Computed values

Compound & Space group & Case & Functional & Remark & Result \\
\hline
B$_{2}$Co$_{3}$Ni & Cmmm & Pt-on-Co substitution (Pt$_\text{Co}$) (site 3 of 3), doped with 16.7% platinum & PBEsol & - & electronic DOS in a window of about ±0.4 eV centered on the Fermi energy 0.975 states/eV per atom; spin polarization P close to the Fermi level -37.85 %; total spin moment m$_{s}$ of the cell 4.266 Bohr magnetons; largest local spin magnetic moment μ$_{spin}$ 0.946 Bohr magnetons \\
Ba4Bi3 & I-43d & Pb substituting for Bi, 1 in 12 & PBEsol & doubtful & electronic DOS in a window of about ±0.4 eV centered on the Fermi energy 0.652 states/eV per atom \\
ordered TiSi$_{0.75}$Ge$_{0.25}$ & Fmmm & Al-on-Si substitution (Al$_\text{Si}$) (next to 4 Si and 8 Ti), doped with 16.7% aluminum & SCAN & - & electronic DOS in a window of about ±0.4 eV centered on the Fermi energy 0.550 states/eV per atom \\
CaPd5 & P6/mmm & Au substituting for Pd (8-fold site), 1 in 30 & r2SCAN & - & electronic DOS in a window of about ±0.4 eV centered on the Fermi energy 0.766 states/eV per atom \\
CdI2-type Te$_{2}$Zr & - & Sb-on-Te substitution (Sb$_\text{Te}$), 1 out of 18 & r2SCAN+D3(BJ) & - & electronic DOS in a window of about ±0.4 eV centered on the Fermi energy 0.252 states/eV per atom \\
ordered HfSe$_{1.5}$Te$_{0.5}$ & P3m1 & Cl-on-Se substitution (Cl$_\text{Se}$) (site 1 of 3), 1 out of 12 & optB88-vdW & - & electronic DOS in a window of about ±0.4 eV centered on the Fermi energy 0.475 states/eV per atom \\
Pt3PdSb8 & R-3 & - & revTPSS & - & electronic DOS in a window of about ±0.4 eV centered on the Fermi energy 0.254 states/eV per atom \\
Si2GeSn & P-6m2 & neutral Si vacancy (next to 4 Si), 32-atom cell & PBE & - & electronic DOS in a window of about ±0.4 eV centered on the Fermi energy 0.189 states/eV per atom \\
β-tin Si & I4$_{1}$/amd & substitutional Sb (Sb$_\text{Si}$), 1 out of 48 & r2SCAN & - & electronic DOS in a window of about ±0.4 eV centered on the Fermi energy 0.355 states/eV per atom \\
Al$_{2}$C$_{4}$Ta$_{3}$Ti$_{3}$ & P3m1 & - & LDA & - & electronic DOS in a window of about ±0.4 eV centered on the Fermi energy 0.353 states/eV per atom \\
ordered Sn$_{0.5}$Ge$_{0.5}$Te$_{1.25}$Se$_{0.75}$ & - & 2D sheet & r2SCAN+D3(BJ) & - & electronic DOS in a window of about ±0.4 eV centered on the Fermi energy 0.392 states/eV per atom \\
B2 AlRu & Pm$\bar{3}$m & neutral Al antisite on the Ru site (Al$_\text{Ru}$), supercell size: 32 atoms & LDA (VWN) & - & electronic DOS in a window of about ±0.4 eV centered on the Fermi energy 0.638 states/eV per atom \\
FeSe & - & sheet & PBE & - & electronic DOS in a window of about ±0.4 eV centered on the Fermi energy 0.751 states/eV per atom \\
Ge$_{4}$NbTi & F222 & - & PBE & - & electronic DOS in a window of about ±0.4 eV centered on the Fermi energy 0.368 states/eV per atom \\
C$_{3}$ScZr$_{2}$ & I4/mmm & neutral C vacancy (V$_\text{C}$) (next to 4 Sc and 2 Zr), supercell size: 30 atoms & LDA & - & electronic DOS in a window of about ±0.4 eV centered on the Fermi energy 0.295 states/eV per atom \\
Cu$_{2}$NiRh & Pmm2 & - & PBE & - & electronic DOS in a window of about ±0.4 eV centered on the Fermi energy 1.093 states/eV per atom \\